Computed values

compound	space group	system	functional	remark	result
monoclinic YScO2(O2)	No. 8	-	r2SCAN	-	mean atomic volume 11.7 Å3/atom
monoclinic Sc4GeTe4	No. 12	-	r²SCAN with spin-orbit coupling	-	r2SCAN+SOC band gap 0.00 eV
barium tetragermanate-type BaSi4O9	No. 150	-	AMSET (on r²SCAN's bands)	-	electron mobility (μe) in the PD 14.6 cm² V⁻¹ s⁻¹; mobility μp of holes in the photodiode material 1.9 cm² V⁻¹ s⁻¹
SnSi	F-43m	-	r2SCAN	-	magnetic moment 0.00 μB per atom
PtSnS	P213	-	HSE06	-	valence-band Nv*K* at the HSE06 level 6.6; HSE06 hole effective mass along the lightest direction 0.36 m_0; HSE06 hole effective mass along the heaviest direction 0.36 m_0; smallest HSE06 direct gap between the top two valence bands near the band edge 0.31 eV; assured p-type complexity factor at the HSE06 level 6.6; assured hole DOS mass mdh calculated with the HSE06 hybrid functional 1.26 m_0
cubic Ba2AuBi	No. 225	-	optB86b-vdW	-	magnetic moment 0.00 μB per atom
Rh3HgPbS2	R-3m	-	r2SCAN	-	shear modulus μ 42 GPa; E 110 GPa
monoclinic Ag4HgGe2S7	No. 9	-	r²SCAN with the gap of HSE06, with independent particles	-	highest principal refractive index n_max (1550 nm) 2.65
orthorhombic MgPt3O6	No. 65	-	r²SCAN+U	-	κL along a at room temperature (BTE, r2SCAN+U) 30.77 W/mK; lattice thermal conductivity along the b axis at room temperature (BTE, r2SCAN+U) 22.71 W/mK; lattice thermal conductivity along the c axis at room temperature (BTE, r2SCAN+U) 38.68 W/mK; r2SCAN+U Boltzmann-transport lattice thermal conductivity κl along the highest-κ direction at room temperature 38.68 W/mK; Λ50 (r2SCAN+U phonon BTE, 300 K) 113.1 nm; directionally averaged isotopically pure lattice thermal conductivity κ_lat at room temperature from the Boltzmann transport equation with r²SCAN+U 31.12 W/mK
hexagonal TmMn6Ge6	No. 191	(10-11) surface plane	r2SCAN	-	surface energy 1.41 J m⁻²
rhombohedral Sc3Rh4	No. 148	-	r²SCAN+rVV10	-	shear modulus μ 45 GPa; E 123 GPa
rhombohedral Li3Sn4Se8	No. 166	element: Sn	r²SCAN+rVV10	-	range of ¹¹⁹Sn Mössbauer isomer shifts across sites 1.28 mm/s; ¹¹⁹Sn quadrupole splitting 0.08 mm/s
Ti8N5	R-3m	-	r2SCAN	-	calculated density 5.04 g cm⁻³; energy relative to competing phases 25 meV/atom; cohesive energy 6.32 eV per atom; density of states at the Fermi level 0.61 per eV per atom
tetragonal Cu2InAlSe4	No. 82	-	r²SCAN+rVV10	-	magnetic moment 0.00 μB per atom
Gd4AsSe3	I4/mmm	temperature: 300, mass of: Gd, mass: 78.0	Boltzmann equation in r²SCAN, with Gd's mass set to 78	without scattering by electrons or spins; metallic, and in good metals electrons carry most of the heat; the lattice part leaves out scattering by electrons, so may be too high	phonon thermal conductivity along the b axis at room temperature from r²SCAN Boltzmann transport calculations with the mass of one atomic species modified 32.16 W/mK; c-axis lattice thermal conductivity at room temperature from the Boltzmann transport equation in r2SCAN with the atomic mass of one element altered 25.03 W/mK
monoclinic Rh4ZnSi2	No. 12	-	anisotropic Eliashberg theory in r²SCAN	-	anisotropic Eliashberg Tc (r2SCAN) 0.0 K